Simulation summary

Crystal & Space group & System & Functional & Remark & Result \\
\hline
ordered Mg$_{0.5}$Hg$_{0.5}$BeTe$_2$ & P-42m, no. 111 & - & DFT-LDA & doubtful: it includes the strain energy of another functional's geometry & ΔH$_f$ -0.36 eV per atom \\
MnSbO2I & P21/m & - & DFT (r2SCAN) & not the ground state & CBM effective mass 0.91 m0 \\
F$_3$InV & Pm-3m, no. 221 & biaxially strained by -3% in the (111) plane, cell otherwise fixed & PET-OMat-S (machine-learned potential) & - & maximum zone-centre vibrational frequency of the computational cell 517.8 cm^-1; E$_{strain}$ 14.01 meV per atom; average in-plane stress (tensile positive) -5.149 GPa \\
In5GaSe3S3 & P3m1 & +2.25% biaxial strain in the (0001) plane, other dimensions held & B1WC & - & calculated minimum direct band gap 1.039 eV \\